Calculated properties

| Crystal | System | Functional | Remark | Result |
|---|---|---|---|---|
| surface reaction SiF(CH<sub>3</sub>)<sub>2</sub>_ads → Si(CH<sub>3</sub>)<sub>2</sub>_ads + F_ads on single-crystal Mo(110) | - | rev-vdW-DF2 | - | d<sub>TS</sub>(Si-F), breaking bond 2.38 Å; imaginary frequency of the transition state (magnitude, rigid slab) 115 1/cm; transition-state net Bader charge of the adsorbate -0.71 e; zero-point vibrational energy correction to the forward reaction barrier -0.04 eV |
| a-SiO<sub>2</sub> (4.1 OH/nm²) | tetrakis(dimethylamido)hafnium adsorbed on a full inhibitor layer of dichlorodimethylsilane (bound by SiMe2Cl2 + H* → SiC2H6Cl* + HCl; 2.8 per nm²), less one molecule per cell,, supercell area of 1.45 nm² | rev-vdW-DF2//r2SCAN+rVV10 | not checked against measurements; one patch of a glass that a learned potential made; the slab has a lower form | molecular ΔE<sub>ads</sub> (negative for binding) -0.71 eV |